LiMg2Ag [Fm-3m], (110) surface, film thickness 4.7 Å
functional: GGA-PBE
mean distance to the nearest neighbour: 2.824 Å
distance between the film's outermost nuclei: 3.077 Å
shortest distance between two atoms: 2.770 Å

MgTiO3, two-dimensional crystal
functional: GGA-PBEsol
mean distance to the nearest neighbour: 1.905 Å
height between the outermost atoms: 3.009 Å
lattice constant a: 5.143 Å
mean distance from Mg to its 3 nearest neighbours: 1.914 Å

rock-salt ScN, (001) surface, film thickness 8.9 Å
functional: GGA-PBEsol
mean distance to the nearest neighbour: 2.171 Å
distance between the film's outermost nuclei: 6.596 Å
shortest distance between two atoms: 2.161 Å

orthorhombic LaInO3 [Pnma], (001) surface, film thickness 8.7 Å
functional: GGA-PBE
mean distance to the nearest neighbour: 2.199 Å
distance between the film's outermost nuclei: 7.472 Å
shortest distance between two atoms: 2.129 Å

CuFeI4 [P2/m], sheet, 2 layers
functional: rev-vdW-DF2
mean distance to the nearest neighbour: 2.731 Å
height between the outermost atoms: 9.956 Å
mean spacing of the layers: 6.630 Å

PbS, two-dimensional crystal
functional: GGA-PBE
mean distance to the nearest neighbour: 2.819 Å
height between the outermost atoms: 2.404 Å
mean distance from S to its 4 nearest neighbours: 2.819 Å

Ni4As3Bi [Imm2], (100) surface, 9.2 Å film
functional: GGA-PBEsol
mean distance to the nearest neighbour: 2.340 Å
distance between the film's outermost nuclei: 7.524 Å
shortest distance between two atoms: 2.227 Å

Li2PtSb [F-43m], (110) surface, film thickness 9.0 Å
functional: GGA-PBE
mean distance to the nearest neighbour: 2.634 Å
distance between the film's outermost nuclei: 7.379 Å
shortest distance between two atoms: 2.573 Å